DFT results

Task: estimate the LDA result for potassium bifluoride in I4/mcm, #140 (-0.75% uniaxial strain along [100]).
Answer: electron effective mass 0.56 m₀

Task: estimate the SevenNet-l3i5 (machine-learned potential) result for cuprite (cuprous oxide).
Answer: elastic modulus C11 105.6 GPa, elastic modulus C12 101.6 GPa and elastic modulus C44 -5.75 GPa
In experiments on Cu2O (Pn-3m), the C11 is 121 GPa, the C12 is 100.3 GPa (pulse-echo) and the C44 is 10.9 GPa (cubic).